Mo (Im-3m), Al-O pair (Al on Mo's site and interstitial O), 108-site supercell by PBEsol on rescaled r2SCAN geometries (remark: not checked against measurements; the interaction reaches far, so further shells and periodic images may matter; only an order of magnitude, with no vibrational entropy) → common logarithm of the equilibrium pair formation constant at 100 °C (pairs over the product of unbound solutes, each normalised per host atom, at infinite dilution) 14.0, common logarithm of the equilibrium pair formation constant at 400 °C (pairs over the product of unbound solutes, each normalised per host atom, at infinite dilution) 7.9
Al (Fm-3m), Mg_Al + O_i defect complex, 108-atom host supercell by RPBE on rescaled r2SCAN geometries (remark: not checked against measurements; takes r2SCAN's k-mesh correction, which is too large for this functional; only an order of magnitude, with no vibrational entropy) → common logarithm of the equilibrium pair formation constant at 100 °C (pairs over the product of unbound solutes, each normalised per host atom, at infinite dilution) 3.5, common logarithm of the equilibrium pair formation constant at 400 °C (pairs over the product of unbound solutes, each normalised per host atom, at infinite dilution) 2.3
Cu (Fm-3m), Ag-Cl pair (Ag on Cu's site and Cl on Cu's site), 108-site supercell by RPBE on rescaled r2SCAN geometries (remark: not checked against measurements; only an order of magnitude, with no vibrational entropy) → common logarithm of the equilibrium pair formation constant at 100 °C (pairs over the product of unbound solutes, each normalised per host atom, at infinite dilution) 2.4, common logarithm of the equilibrium pair formation constant at 400 °C (pairs over the product of unbound solutes, each normalised per host atom, at infinite dilution) 2.0